trigonal RhLi2Rb3F9 [P-3m1] was studied in r²SCAN, where its formation enthalpy equals -2.7 eV atom⁻¹.

Within r²SCAN, monoclinic AgPd2Sc2 [C2/c] is found to have an optical absorption per unit volume of a small spherical particle in water between 400 and 700 nm of 19 μm²/μm³ and an optical absorption per unit volume of a small spherical particle in water between 700 and 1350 nm of 6.5 μm²/μm³.

Within r²SCAN+rVV10, tetragonal MgLiRbPo2 [I-4m2] is found to have an electron effective mass for density of states calculations of 0.16 m0, a CB effective density of states at room temperature of 1.6e+18 cm^-3, an E_CB2 − E_CB1 of 1.01 eV, a mh* of 0.72 m0, a valence-band density-of-states effective mass of 2.2 m0 and a valence-band effective DOS at room temperature of 8.4e+19 cm^-3.

monoclinic TcBa2KO6 [P21/c] was studied in r²SCAN shifted to the HSE06 gap, where its static index of refraction (electronic only) equals 2.25, its high-frequency dielectric constant equals 5.07, its n at 589 nm equals 2.45, its birefringence in the long-wavelength limit equals 0.025, its refractive-index anisotropy at 589 nm equals 0.031 and its direct-transition absorption onset at α = 1 × 10⁴ cm⁻¹ equals 2.85 eV.